Simulation summary

| Crystal | Space group | Functional | Result |
|---|---|---|---|
| Y4CN | Imma | r2SCAN | Y 4d orbital occupancy per atom 1.8; centroid of the occupied Y 4d PDOS (EF = 0) -1.85 eV; C 2p orbital occupancy per atom 3.3; centroid of the occupied C 2p PDOS (EF = 0) -2.17 eV; N 2p orbital occupancy per atom 4.2; centroid of the occupied N 2p PDOS (EF = 0) -3.61 eV |
| Ru2LaCaGe2 | P4mm | r2SCAN | La 5d orbital occupancy per atom 2.2; centroid of the occupied La 5d PDOS (EF = 0) -2.35 eV; La 4f orbital occupancy per atom 0.2; centroid of the occupied La 4f PDOS (EF = 0) -1.81 eV; Ru 4d orbital occupancy per atom 7.5; centroid of the occupied Ru 4d PDOS (EF = 0) -2.35 eV |